SevenNet-0 (machine-learned potential) gives monoclinic Nb4Ta2CN2 in C2, #5 a bulk modulus of 272 GPa.
PET-OMat-S+D3(BJ) (machine-learned potential) predicts that triclinic AlGaIn2Sb3As in P1, #1 has a bulk modulus of 50 GPa.
DFT-LDA predicts that cubic ordered RuAl0.25Ga0.75 in Im-3m, #229 has a bulk modulus of 245 GPa.
DFT (PBEsol) gives rhombohedral BiGaCdTe in R3m, #160 a bulk modulus of 41 GPa.
DFT (PBEsol) predicts that orthorhombic WScN3 in Ama2, #40 has a bulk modulus of 141 GPa.
DFT (PBEsol) predicts that Nb2Ta2CN2 in Imm2 has a bulk modulus of 299 GPa.
SG4 predicts that CaZnSe2 in R-3m has a bulk modulus of 65 GPa.
HSE06 hybrid DFT predicts that trigonal In2Mg2ScBa in P-3m1, #164 has a bulk modulus of 38 GPa.
PET-OMat-S (machine-learned potential) gives tetragonal Cd6SeTe5 in P-4m2, #115 a bulk modulus of 36 GPa.
DFT (PBEsol) predicts that tetragonal ordered Cd0.25Hg0.75Te in I-42m, #121 has a bulk modulus of 42 GPa.
DFT (PBEsol) predicts that tetragonal PtPdRh8 in P4/m, #83 has a bulk modulus of 285 GPa.
DFT (PBEsol) gives Ru6Zn2SiGe3 in I4mm a bulk modulus of 228 GPa.